DFT results

When a neutral selenium-on-sulfur antisite defect (Se_S) (site 2 of 2) in ordered ZnS0.5Se0.375Te0.125 in Pmm2 (relative to the pure elements, supercell of 32 atoms) is calculated with DFT-HSE06, the defect formation energy is 0.15 eV.